SnCdSeTe, atomically thin sheet, on the lattice of SnGeSeTe by LDA => N(E) within ~0.2 eV of EF 0.174 states/eV per atom
Mg2GeSnO6 (space group Cc), +1.5% biaxial strain in the (100) plane by r2SCAN+D3(BJ) => conduction-band effective mass 0.39 m₀